Computed values

formula  symmetry  system  method  remark  result
Ge–Si bond oxidation in Ge(SiH₃)(OH)F-SiH₃ (SiGe cluster model) by aqueous H₂O₂  -  3 further explicit waters, etchant at 1 mol/L, multistep oxidation  ωB97M-V/SMD//B3LYP-D4  this method missed its lab check; no saddle was found, so a constrained structure stands in for it  electronic energy of the first saddle point (Si–O bond making with 2 H transfers) relative to the separated-reactant asymptote 24.8 kJ mol⁻¹
β-Si₃N₄  -  Si-site B neighboring Si-site Mg, charge 0, spin 1/2, about C1 symmetry, nucleus: Si with 4 N at 1.70 to 1.92 Å, 2.72 Å from the atom with the most spin  DD-PBE0 on HSE06 geometries  -  atomic spin population (Voronoi partitioning) 0.020 electrons
adsorbate-free amorphous Al₂O₃  -  etch step COF2(g) → COF (on 1 Al and 1 O) + F (on 1 Al), with the surface's O-Al parted (COF2 breaking its C-F bond), 1.11 nm² cell  r2SCAN+rVV10  one patch of a glass that a learned potential made; the saddle covers only a later part of the step; charges from the smooth valence density  Bader charge of the reacting O atom at the transition state -1.38 e; Bader charge of the reacting Al atom at the transition state 2.53 e; Bader charge of the reacting C atom at the transition state 2.36 e; Bader charge of the reacting F atom at the transition state -0.72 e
H₃O⁺-assisted cleavage of the Si–N bond of Si(NH₂)(OH)₂-NHSiH₃ (a Si3N4 model cluster) by H₃PO₄ in water  -  3 further explicit waters, etchant at 1 mol/L, its parts already together, associative path  ωB97M-V/SMD//B3LYP-D4  this method missed its lab check; probably overstates the barrier, as another protonated group would leave first; ωB97M-V's Si-N barriers are far below those from measured etch rates  ΔG‡ component at 25 °C from the electronic energy in vacuum 122.1 kJ mol⁻¹; continuum solvation contribution to ΔG‡ at 25 °C -98.1 kJ mol⁻¹; zero-point component ΔE_ZPE of the Gibbs activation energy at 25 °C -7.5 kJ mol⁻¹; thermal enthalpy correction to ΔG‡ (excluding ZPE) at 25 °C -0.8 kJ mol⁻¹; −TΔ‡S (25 °C) 2.0 kJ mol⁻¹
ZrSi₂  Cmcm, #63  V dissolved, rich limits set by the pure elements or spontaneous vacancies, ignoring other compounds  PBEsol on r2SCAN geometries  the same calculation in r2SCAN missed its lab check; this route is in doubt  Q (V_Zr mechanism, equilibrium, Zr-rich, from the most stable site) 9.68 eV; equilibrium activation energy Q for diffusion via Zr vacancies in the Si-rich limit, measured from its lowest-energy site 5.79 eV
amorphous In-Ga-Zn oxide (In:Ga:Zn = 2:1:1)  -  O atom (bonded to 1 In and 3 Zn; 3.26 Å from the defect) at interstitial H (charge -1; as a hydroxyl; nearest metals Ga at 2.2 Å, Zn at 2.3 Å, In at 2.4 Å, In at 3.0 Å and In at 3.0 Å)  r2SCAN  such values missed their lab check; a learned potential made the glass; it may ionize in a larger cell; metals trap two of the electrons, and in HSE06 such forms are almost never as stable as charge +1  C_Q(¹⁷O) 1.63 MHz; asymmetry parameter η of the electric field gradient tensor 0.30
SiH₃SiHSiH₃ on the Si-terminated (112) surface of tetragonal MoSi₂ bearing 1.8 C₆H₆ species per nm²  -  1.65 nm² cell  rev-vdW-DF2  -  net Bader charge of the adsorbate -0.13 e; change in surface work function after adsorption 0.19 eV; ω_max of the adsorbate (harmonic) 2145 cm-1
parallel-plate capacitor of wurtzite-type Al₀.₆₇Sc₀.₃₃N(0001) with both Mo(110) plates grounded  -  8 cation planes thick, ordered alloy with zigzag chains of the rarer cation, bcc Mo strained to fit the film, single domain, with In in place of all the outermost cations at its top interface, polarized toward the top interface  PBEsol on r2SCAN+rVV10 geometries  not checked against measurements; an interface reacted  top-contact Schottky barrier for electrons minus that of the stoichiometric contact -0.31 eV